* gaseous TaO(OH)3, name: trihydroxooxotantalum: binary-encounter-Bethe (BEB) theory on Hartree-Fock orbitals with an ωB97M-V threshold (remark: not checked against measurements; Hartree-Fock's electronic state may differ from DFT's) rate coefficient for ionization by electron impact (Maxwell–Boltzmann distribution, k_BT_e = 2 eV) 9.4e-17 m³/s, rate coefficient for ionization by electron impact (Maxwell–Boltzmann distribution, k_BT_e = 3 eV) 1.1e-15 m³/s, rate coefficient for ionization by electron impact (Maxwell–Boltzmann distribution, k_BT_e = 5 eV) 8.8e-15 m³/s, rate coefficient for ionization by electron impact (Maxwell–Boltzmann distribution, k_BT_e = 10 eV) 5.6e-14 m³/s
* gaseous LaF3, name: lanthanum trifluoride: binary-encounter-Bethe (BEB) theory on Hartree-Fock orbitals with an ωB97M-V threshold (remark: not checked against measurements; Hartree-Fock's electronic state may differ from DFT's) rate coefficient for ionization by electron impact (Maxwell–Boltzmann distribution, k_BT_e = 2 eV) 3.4e-17 m³/s, rate coefficient for ionization by electron impact (Maxwell–Boltzmann distribution, k_BT_e = 3 eV) 4.7e-16 m³/s, rate coefficient for ionization by electron impact (Maxwell–Boltzmann distribution, k_BT_e = 5 eV) 4.6e-15 m³/s, rate coefficient for ionization by electron impact (Maxwell–Boltzmann distribution, k_BT_e = 10 eV) 3.3e-14 m³/s
* gaseous SiF2BrI, name: bromodifluoroiodosilane: binary-encounter-Bethe (BEB) theory on Hartree-Fock orbitals with an ωB97M-V threshold (remark: not checked against measurements) rate coefficient for ionization by electron impact (Maxwell–Boltzmann distribution, k_BT_e = 2 eV) 2.9e-16 m³/s, rate coefficient for ionization by electron impact (Maxwell–Boltzmann distribution, k_BT_e = 3 eV) 2.5e-15 m³/s, rate coefficient for ionization by electron impact (Maxwell–Boltzmann distribution, k_BT_e = 5 eV) 1.7e-14 m³/s, rate coefficient for ionization by electron impact (Maxwell–Boltzmann distribution, k_BT_e = 10 eV) 8.6e-14 m³/s
* gaseous LuCl2, name: lutetium dichloride: binary-encounter-Bethe (BEB) theory on Hartree-Fock orbitals with an ωB97M-V threshold (remark: not checked against measurements; Hartree-Fock's electronic state may differ from DFT's) rate coefficient for ionization by electron impact (Maxwell–Boltzmann distribution, k_BT_e = 2 eV) 6.5e-16 m³/s, rate coefficient for ionization by electron impact (Maxwell–Boltzmann distribution, k_BT_e = 3 eV) 3.7e-15 m³/s, rate coefficient for ionization by electron impact (Maxwell–Boltzmann distribution, k_BT_e = 5 eV) 1.9e-14 m³/s, rate coefficient for ionization by electron impact (Maxwell–Boltzmann distribution, k_BT_e = 10 eV) 8.4e-14 m³/s
* gaseous MoF, name: molybdenum monofluoride: binary-encounter-Bethe (BEB) theory on Hartree-Fock orbitals with an ωB97M-V threshold (remark: not checked against measurements; Hartree-Fock's electronic state may differ from DFT's) rate coefficient for ionization by electron impact (Maxwell–Boltzmann distribution, k_BT_e = 2 eV) 4.2e-16 m³/s, rate coefficient for ionization by electron impact (Maxwell–Boltzmann distribution, k_BT_e = 3 eV) 2.4e-15 m³/s, rate coefficient for ionization by electron impact (Maxwell–Boltzmann distribution, k_BT_e = 5 eV) 1.2e-14 m³/s, rate coefficient for ionization by electron impact (Maxwell–Boltzmann distribution, k_BT_e = 10 eV) 5e-14 m³/s
* gaseous MoH(CO)5, name: pentacarbonylhydridomolybdenum: binary-encounter-Bethe (BEB) theory on Hartree-Fock orbitals with an ωB97M-V threshold (remark: not checked against measurements; its ionization threshold is unsure; Hartree-Fock's electronic state may differ from DFT's) rate coefficient for ionization by electron impact (Maxwell–Boltzmann distribution, k_BT_e = 2 eV) 5.3e-16 m³/s, rate coefficient for ionization by electron impact (Maxwell–Boltzmann distribution, k_BT_e = 3 eV) 3.5e-15 m³/s, rate coefficient for ionization by electron impact (Maxwell–Boltzmann distribution, k_BT_e = 5 eV) 2e-14 m³/s, rate coefficient for ionization by electron impact (Maxwell–Boltzmann distribution, k_BT_e = 10 eV) 1e-13 m³/s
* gaseous SnMeBr3, name: tribromo(methyl)tin: binary-encounter-Bethe (BEB) theory on Hartree-Fock orbitals with an ωB97M-V threshold (remark: not checked against measurements) rate coefficient for ionization by electron impact (Maxwell–Boltzmann distribution, k_BT_e = 2 eV) 4.6e-16 m³/s, rate coefficient for ionization by electron impact (Maxwell–Boltzmann distribution, k_BT_e = 3 eV) 4.1e-15 m³/s, rate coefficient for ionization by electron impact (Maxwell–Boltzmann distribution, k_BT_e = 5 eV) 2.7e-14 m³/s, rate coefficient for ionization by electron impact (Maxwell–Boltzmann distribution, k_BT_e = 10 eV) 1.4e-13 m³/s
* gaseous SiF3(NCO), name: trifluoro(isocyanato)silane: binary-encounter-Bethe (BEB) theory on Hartree-Fock orbitals with an ωB97M-V threshold (remark: not checked against measurements) rate coefficient for ionization by electron impact (Maxwell–Boltzmann distribution, k_BT_e = 2 eV) 2.9e-17 m³/s, rate coefficient for ionization by electron impact (Maxwell–Boltzmann distribution, k_BT_e = 3 eV) 3.9e-16 m³/s, rate coefficient for ionization by electron impact (Maxwell–Boltzmann distribution, k_BT_e = 5 eV) 4.1e-15 m³/s, rate coefficient for ionization by electron impact (Maxwell–Boltzmann distribution, k_BT_e = 10 eV) 3.3e-14 m³/s
* gaseous SnMe(NMe2)3, name: tris(dimethylamido)(methyl)tin: binary-encounter-Bethe (BEB) theory on Hartree-Fock orbitals with an ωB97M-V threshold (remark: not checked against measurements) rate coefficient for ionization by electron impact (Maxwell–Boltzmann distribution, k_BT_e = 2 eV) 1e-15 m³/s, rate coefficient for ionization by electron impact (Maxwell–Boltzmann distribution, k_BT_e = 3 eV) 6.6e-15 m³/s, rate coefficient for ionization by electron impact (Maxwell–Boltzmann distribution, k_BT_e = 5 eV) 3.9e-14 m³/s, rate coefficient for ionization by electron impact (Maxwell–Boltzmann distribution, k_BT_e = 10 eV) 2e-13 m³/s
* gaseous SeMe(vinyl), name: methyl(vinyl)selenium: binary-encounter-Bethe (BEB) theory on Hartree-Fock orbitals with an ωB97M-V threshold (remark: not checked against measurements) rate coefficient for ionization by electron impact (Maxwell–Boltzmann distribution, k_BT_e = 2 eV) 6.4e-16 m³/s, rate coefficient for ionization by electron impact (Maxwell–Boltzmann distribution, k_BT_e = 3 eV) 3.9e-15 m³/s, rate coefficient for ionization by electron impact (Maxwell–Boltzmann distribution, k_BT_e = 5 eV) 2.1e-14 m³/s, rate coefficient for ionization by electron impact (Maxwell–Boltzmann distribution, k_BT_e = 10 eV) 9.3e-14 m³/s
* gaseous GeH(NMe2), name: (dimethylamido)hydridogermanium: binary-encounter-Bethe (BEB) theory on Hartree-Fock orbitals with an ωB97M-V threshold (remark: not checked against measurements) rate coefficient for ionization by electron impact (Maxwell–Boltzmann distribution, k_BT_e = 2 eV) 5.7e-16 m³/s, rate coefficient for ionization by electron impact (Maxwell–Boltzmann distribution, k_BT_e = 3 eV) 3.7e-15 m³/s, rate coefficient for ionization by electron impact (Maxwell–Boltzmann distribution, k_BT_e = 5 eV) 2e-14 m³/s, rate coefficient for ionization by electron impact (Maxwell–Boltzmann distribution, k_BT_e = 10 eV) 9.1e-14 m³/s
* gaseous GaMe(AsH3), name: (arsine)(methyl)gallium: binary-encounter-Bethe (BEB) theory on Hartree-Fock orbitals with an ωB97M-V threshold (remark: not checked against measurements) rate coefficient for ionization by electron impact (Maxwell–Boltzmann distribution, k_BT_e = 2 eV) 9.5e-16 m³/s, rate coefficient for ionization by electron impact (Maxwell–Boltzmann distribution, k_BT_e = 3 eV) 5.1e-15 m³/s, rate coefficient for ionization by electron impact (Maxwell–Boltzmann distribution, k_BT_e = 5 eV) 2.5e-14 m³/s, rate coefficient for ionization by electron impact (Maxwell–Boltzmann distribution, k_BT_e = 10 eV) 1e-13 m³/s
* gaseous WO2(NMe2)2, name: bis(dimethylamido)dioxotungsten: binary-encounter-Bethe (BEB) theory on Hartree-Fock orbitals with an ωB97M-V threshold (remark: not checked against measurements; Hartree-Fock's electronic state may differ from DFT's) rate coefficient for ionization by electron impact (Maxwell–Boltzmann distribution, k_BT_e = 2 eV) 4.1e-16 m³/s, rate coefficient for ionization by electron impact (Maxwell–Boltzmann distribution, k_BT_e = 3 eV) 3.2e-15 m³/s, rate coefficient for ionization by electron impact (Maxwell–Boltzmann distribution, k_BT_e = 5 eV) 2.2e-14 m³/s, rate coefficient for ionization by electron impact (Maxwell–Boltzmann distribution, k_BT_e = 10 eV) 1.3e-13 m³/s
* gaseous InPhCl2, name: dichloro(phenyl)indium: binary-encounter-Bethe (BEB) theory on Hartree-Fock orbitals with an ωB97M-V threshold (remark: not checked against measurements) rate coefficient for ionization by electron impact (Maxwell–Boltzmann distribution, k_BT_e = 2 eV) 5e-16 m³/s, rate coefficient for ionization by electron impact (Maxwell–Boltzmann distribution, k_BT_e = 3 eV) 4.2e-15 m³/s, rate coefficient for ionization by electron impact (Maxwell–Boltzmann distribution, k_BT_e = 5 eV) 2.8e-14 m³/s, rate coefficient for ionization by electron impact (Maxwell–Boltzmann distribution, k_BT_e = 10 eV) 1.5e-13 m³/s
* gaseous CoCp(NH3), name: ammine(cyclopentadienyl)cobalt: binary-encounter-Bethe (BEB) theory on Hartree-Fock orbitals with an ωB97M-V threshold (remark: not checked against measurements; Hartree-Fock's electronic state may differ from DFT's) rate coefficient for ionization by electron impact (Maxwell–Boltzmann distribution, k_BT_e = 2 eV) 2e-15 m³/s, rate coefficient for ionization by electron impact (Maxwell–Boltzmann distribution, k_BT_e = 3 eV) 8.5e-15 m³/s, rate coefficient for ionization by electron impact (Maxwell–Boltzmann distribution, k_BT_e = 5 eV) 3.4e-14 m³/s, rate coefficient for ionization by electron impact (Maxwell–Boltzmann distribution, k_BT_e = 10 eV) 1.3e-13 m³/s
* gaseous AsClBr2, name: dibromochloroarsine: binary-encounter-Bethe (BEB) theory on Hartree-Fock orbitals with an ωB97M-V threshold (remark: not checked against measurements) rate coefficient for ionization by electron impact (Maxwell–Boltzmann distribution, k_BT_e = 2 eV) 3.4e-16 m³/s, rate coefficient for ionization by electron impact (Maxwell–Boltzmann distribution, k_BT_e = 3 eV) 3.1e-15 m³/s, rate coefficient for ionization by electron impact (Maxwell–Boltzmann distribution, k_BT_e = 5 eV) 2.1e-14 m³/s, rate coefficient for ionization by electron impact (Maxwell–Boltzmann distribution, k_BT_e = 10 eV) 1.1e-13 m³/s
* gaseous TaO2(OH), name: hydroxodioxotantalum: binary-encounter-Bethe (BEB) theory on Hartree-Fock orbitals with an ωB97M-V threshold (remark: not checked against measurements; Hartree-Fock's electronic state may differ from DFT's) rate coefficient for ionization by electron impact (Maxwell–Boltzmann distribution, k_BT_e = 2 eV) 1.2e-16 m³/s, rate coefficient for ionization by electron impact (Maxwell–Boltzmann distribution, k_BT_e = 3 eV) 1.2e-15 m³/s, rate coefficient for ionization by electron impact (Maxwell–Boltzmann distribution, k_BT_e = 5 eV) 8.8e-15 m³/s, rate coefficient for ionization by electron impact (Maxwell–Boltzmann distribution, k_BT_e = 10 eV) 5.1e-14 m³/s
* gaseous BiO, name: bismuth monoxide: binary-encounter-Bethe (BEB) theory on Hartree-Fock orbitals with an ωB97M-V threshold (remark: not checked against measurements) rate coefficient for ionization by electron impact (Maxwell–Boltzmann distribution, k_BT_e = 2 eV) 4.9e-16 m³/s, rate coefficient for ionization by electron impact (Maxwell–Boltzmann distribution, k_BT_e = 3 eV) 2.8e-15 m³/s, rate coefficient for ionization by electron impact (Maxwell–Boltzmann distribution, k_BT_e = 5 eV) 1.3e-14 m³/s, rate coefficient for ionization by electron impact (Maxwell–Boltzmann distribution, k_BT_e = 10 eV) 5.2e-14 m³/s
* gaseous TeH(SH), name: hydrido(sulfanyl)tellurium: binary-encounter-Bethe (BEB) theory on Hartree-Fock orbitals with an ωB97M-V threshold (remark: not checked against measurements) rate coefficient for ionization by electron impact (Maxwell–Boltzmann distribution, k_BT_e = 2 eV) 5.8e-16 m³/s, rate coefficient for ionization by electron impact (Maxwell–Boltzmann distribution, k_BT_e = 3 eV) 3.9e-15 m³/s, rate coefficient for ionization by electron impact (Maxwell–Boltzmann distribution, k_BT_e = 5 eV) 2e-14 m³/s, rate coefficient for ionization by electron impact (Maxwell–Boltzmann distribution, k_BT_e = 10 eV) 8.7e-14 m³/s
* gaseous ZrCp(NH2)3, name: triamido(cyclopentadienyl)zirconium: binary-encounter-Bethe (BEB) theory on Hartree-Fock orbitals with an ωB97M-V threshold (remark: not checked against measurements; Hartree-Fock's electronic state may differ from DFT's) rate coefficient for ionization by electron impact (Maxwell–Boltzmann distribution, k_BT_e = 2 eV) 8.5e-16 m³/s, rate coefficient for ionization by electron impact (Maxwell–Boltzmann distribution, k_BT_e = 3 eV) 5.8e-15 m³/s, rate coefficient for ionization by electron impact (Maxwell–Boltzmann distribution, k_BT_e = 5 eV) 3.4e-14 m³/s, rate coefficient for ionization by electron impact (Maxwell–Boltzmann distribution, k_BT_e = 10 eV) 1.6e-13 m³/s
* gaseous Hf(NH2)4, name: tetraamidohafnium: binary-encounter-Bethe (BEB) theory on Hartree-Fock orbitals with an ωB97M-V threshold (remark: not checked against measurements; Hartree-Fock's electronic state may differ from DFT's) rate coefficient for ionization by electron impact (Maxwell–Boltzmann distribution, k_BT_e = 2 eV) 5.7e-16 m³/s, rate coefficient for ionization by electron impact (Maxwell–Boltzmann distribution, k_BT_e = 3 eV) 4e-15 m³/s, rate coefficient for ionization by electron impact (Maxwell–Boltzmann distribution, k_BT_e = 5 eV) 2.3e-14 m³/s, rate coefficient for ionization by electron impact (Maxwell–Boltzmann distribution, k_BT_e = 10 eV) 1.1e-13 m³/s
* gaseous GaMe(OH), name: hydroxo(methyl)gallium: binary-encounter-Bethe (BEB) theory on Hartree-Fock orbitals with an ωB97M-V threshold (remark: not checked against measurements) rate coefficient for ionization by electron impact (Maxwell–Boltzmann distribution, k_BT_e = 2 eV) 3.5e-16 m³/s, rate coefficient for ionization by electron impact (Maxwell–Boltzmann distribution, k_BT_e = 3 eV) 2.1e-15 m³/s, rate coefficient for ionization by electron impact (Maxwell–Boltzmann distribution, k_BT_e = 5 eV) 1.1e-14 m³/s, rate coefficient for ionization by electron impact (Maxwell–Boltzmann distribution, k_BT_e = 10 eV) 5.5e-14 m³/s
* gaseous Mo(C2Me2)(CO)4, name: (2-butyne)tetracarbonylmolybdenum: binary-encounter-Bethe (BEB) theory on Hartree-Fock orbitals with an ωB97M-V threshold (remark: not checked against measurements; Hartree-Fock's electronic state may differ from DFT's) rate coefficient for ionization by electron impact (Maxwell–Boltzmann distribution, k_BT_e = 2 eV) 1e-15 m³/s, rate coefficient for ionization by electron impact (Maxwell–Boltzmann distribution, k_BT_e = 3 eV) 5.9e-15 m³/s, rate coefficient for ionization by electron impact (Maxwell–Boltzmann distribution, k_BT_e = 5 eV) 3.2e-14 m³/s, rate coefficient for ionization by electron impact (Maxwell–Boltzmann distribution, k_BT_e = 10 eV) 1.6e-13 m³/s
* gaseous CoCp2, name: bis(cyclopentadienyl)cobalt: binary-encounter-Bethe (BEB) theory on Hartree-Fock orbitals with an ωB97M-V threshold (remark: not checked against measurements; its ionization threshold is unsure; Hartree-Fock's electronic state may differ from DFT's; a ground state's spin is unsure) rate coefficient for ionization by electron impact (Maxwell–Boltzmann distribution, k_BT_e = 2 eV) 1.5e-15 m³/s, rate coefficient for ionization by electron impact (Maxwell–Boltzmann distribution, k_BT_e = 3 eV) 7.7e-15 m³/s, rate coefficient for ionization by electron impact (Maxwell–Boltzmann distribution, k_BT_e = 5 eV) 3.8e-14 m³/s, rate coefficient for ionization by electron impact (Maxwell–Boltzmann distribution, k_BT_e = 10 eV) 1.7e-13 m³/s
* gaseous SiH2(CF3), name: dihydrido(trifluoromethyl)silicon: binary-encounter-Bethe (BEB) theory on Hartree-Fock orbitals with an ωB97M-V threshold (remark: not checked against measurements) rate coefficient for ionization by electron impact (Maxwell–Boltzmann distribution, k_BT_e = 2 eV) 1.4e-16 m³/s, rate coefficient for ionization by electron impact (Maxwell–Boltzmann distribution, k_BT_e = 3 eV) 1.1e-15 m³/s, rate coefficient for ionization by electron impact (Maxwell–Boltzmann distribution, k_BT_e = 5 eV) 7.2e-15 m³/s, rate coefficient for ionization by electron impact (Maxwell–Boltzmann distribution, k_BT_e = 10 eV) 4.2e-14 m³/s
* gaseous BMe2(PH3), name: dimethyl(phosphine)boron: binary-encounter-Bethe (BEB) theory on Hartree-Fock orbitals with an ωB97M-V threshold (remark: not checked against measurements) rate coefficient for ionization by electron impact (Maxwell–Boltzmann distribution, k_BT_e = 2 eV) 1.4e-15 m³/s, rate coefficient for ionization by electron impact (Maxwell–Boltzmann distribution, k_BT_e = 3 eV) 6e-15 m³/s, rate coefficient for ionization by electron impact (Maxwell–Boltzmann distribution, k_BT_e = 5 eV) 2.6e-14 m³/s, rate coefficient for ionization by electron impact (Maxwell–Boltzmann distribution, k_BT_e = 10 eV) 1.1e-13 m³/s
* gaseous YMe2(OH), name: hydroxodimethylyttrium: binary-encounter-Bethe (BEB) theory on Hartree-Fock orbitals with an ωB97M-V threshold (remark: not checked against measurements; Hartree-Fock's electronic state may differ from DFT's) rate coefficient for ionization by electron impact (Maxwell–Boltzmann distribution, k_BT_e = 2 eV) 5.6e-16 m³/s, rate coefficient for ionization by electron impact (Maxwell–Boltzmann distribution, k_BT_e = 3 eV) 3.8e-15 m³/s, rate coefficient for ionization by electron impact (Maxwell–Boltzmann distribution, k_BT_e = 5 eV) 2.1e-14 m³/s, rate coefficient for ionization by electron impact (Maxwell–Boltzmann distribution, k_BT_e = 10 eV) 9.8e-14 m³/s
* gaseous B(CO), name: carbonylboron: binary-encounter-Bethe (BEB) theory on Hartree-Fock orbitals with an ωB97M-V threshold (remark: not checked against measurements) rate coefficient for ionization by electron impact (Maxwell–Boltzmann distribution, k_BT_e = 2 eV) 1.4e-16 m³/s, rate coefficient for ionization by electron impact (Maxwell–Boltzmann distribution, k_BT_e = 3 eV) 1e-15 m³/s, rate coefficient for ionization by electron impact (Maxwell–Boltzmann distribution, k_BT_e = 5 eV) 6.2e-15 m³/s, rate coefficient for ionization by electron impact (Maxwell–Boltzmann distribution, k_BT_e = 10 eV) 3.1e-14 m³/s
* gaseous Mg(vinyl)2, name: divinylmagnesium: binary-encounter-Bethe (BEB) theory on Hartree-Fock orbitals with an ωB97M-V threshold (remark: not checked against measurements) rate coefficient for ionization by electron impact (Maxwell–Boltzmann distribution, k_BT_e = 2 eV) 7.6e-16 m³/s, rate coefficient for ionization by electron impact (Maxwell–Boltzmann distribution, k_BT_e = 3 eV) 4.9e-15 m³/s, rate coefficient for ionization by electron impact (Maxwell–Boltzmann distribution, k_BT_e = 5 eV) 2.6e-14 m³/s, rate coefficient for ionization by electron impact (Maxwell–Boltzmann distribution, k_BT_e = 10 eV) 1.1e-13 m³/s
* gaseous TiF3, name: titanium trifluoride: binary-encounter-Bethe (BEB) theory on Hartree-Fock orbitals with an ωB97M-V threshold (remark: not checked against measurements; Hartree-Fock's electronic state may differ from DFT's) rate coefficient for ionization by electron impact (Maxwell–Boltzmann distribution, k_BT_e = 2 eV) 3.4e-17 m³/s, rate coefficient for ionization by electron impact (Maxwell–Boltzmann distribution, k_BT_e = 3 eV) 3.3e-16 m³/s, rate coefficient for ionization by electron impact (Maxwell–Boltzmann distribution, k_BT_e = 5 eV) 3e-15 m³/s, rate coefficient for ionization by electron impact (Maxwell–Boltzmann distribution, k_BT_e = 10 eV) 2.3e-14 m³/s
* gaseous PdCl2, name: palladium dichloride: binary-encounter-Bethe (BEB) theory on Hartree-Fock orbitals with an ωB97M-V threshold (remark: not checked against measurements; Hartree-Fock's electronic state may differ from DFT's) rate coefficient for ionization by electron impact (Maxwell–Boltzmann distribution, k_BT_e = 2 eV) 1.6e-16 m³/s, rate coefficient for ionization by electron impact (Maxwell–Boltzmann distribution, k_BT_e = 3 eV) 1.7e-15 m³/s, rate coefficient for ionization by electron impact (Maxwell–Boltzmann distribution, k_BT_e = 5 eV) 1.2e-14 m³/s, rate coefficient for ionization by electron impact (Maxwell–Boltzmann distribution, k_BT_e = 10 eV) 6.9e-14 m³/s
* gaseous TaO2I, name: iododioxotantalum: binary-encounter-Bethe (BEB) theory on Hartree-Fock orbitals with an ωB97M-V threshold (remark: not checked against measurements; Hartree-Fock's electronic state may differ from DFT's) rate coefficient for ionization by electron impact (Maxwell–Boltzmann distribution, k_BT_e = 2 eV) 2.9e-16 m³/s, rate coefficient for ionization by electron impact (Maxwell–Boltzmann distribution, k_BT_e = 3 eV) 2.5e-15 m³/s, rate coefficient for ionization by electron impact (Maxwell–Boltzmann distribution, k_BT_e = 5 eV) 1.7e-14 m³/s, rate coefficient for ionization by electron impact (Maxwell–Boltzmann distribution, k_BT_e = 10 eV) 8.3e-14 m³/s